Crystal & Space group & System & Functional & Remark & Result & experimental value \\
\hline
ReSTe & P6$_3$mc, no. 186 & 2D form, N = 2 layers & DFT-PBE & - & density of states within about 0.2 eV of the Fermi level 0.823 states/eV per atom & - \\
MgGeO3 & R32 & - & DFT-PBEsol & - & lattice constant a 5.012 Å; lattice constant c 13.36 Å; density 4.966 g/cm³; mean distance to the nearest neighbour 1.933 Å; mean distance from Ge to its 6 nearest neighbours 1.927 Å & MgGeO3 (ilmenite, R-3): density = 4.97 g/cm³ \\
rock-salt titanium(III) nitride & Fm$\bar{3}$m, no. 225 & (110) surface, 7.5-Å-thick slab & DFT-PBE & - & density of states within about 0.2 eV of the Fermi level 0.521 states/eV per atom & - \\
NbSeTe & P6$_3$mc, no. 186 & 2D form, N = 3 layers & PBE+D3(BJ) & - & density of states within about 0.2 eV of the Fermi level 1.014 states/eV per atom & - \\
Ti2MoAl & Fm-3m & (110) surface, 6.7 Å film & DFT-PBEsol & - & mean distance to the nearest neighbour 2.654 Å; distance between the film's outermost nuclei 4.442 Å; shortest distance between two atoms 2.577 Å & - \\
LaPd$_2$Sb$_2$ & P4/nmm, no. 129 & (100) surface, 9.4-Å-thick slab & r2SCAN+rVV10 & doubtful: it includes the strain energy of another functional's geometry & surface energy 1.0 J/m2 & - \\
TiVO$_4$ & Cmmm, no. 65 & (100) surface, 13.0-Å-thick slab & AM05 & - & density of states within about 0.2 eV of the Fermi level 0.296 states/eV per atom; spin polarisation near the Fermi level 96.22 %; largest spin moment on one atom 0.958 μB & - \\
AgCuAl$_2$ & P4mm, no. 99 & (110) surface, 4.0-Å-thick slab & MACE-MPA-0 (machine-learned potential) & - & surface energy 0.9 J/m2 & - \\
TiAlAs & Fdd2, no. 43 & (010) surface, 8.9-Å-thick slab & r2SCAN+rVV10 & - & density of states within about 0.2 eV of the Fermi level 0.734 states/eV per atom & - \\
SnPtS$_4$ & C2/m, no. 12 & 2D form, N = 2 layers & rev-vdW-DF2 & - & calculated band gap 1.0 eV & - \\
Hf$_2$CN & P$\bar{3}$m1, no. 164 & point defect Bi$_{\mathrm{Hf}}$, 1/18 substitution & DFT-r2SCAN & - & density of states within about 0.4 eV of the Fermi level 0.277 states/eV per atom & - \\
vacancy-ordered double perovskite rubidium hexabromostannate(IV) & - & - & DFT-r2SCAN & - & volume 34 Å³/atom & - \\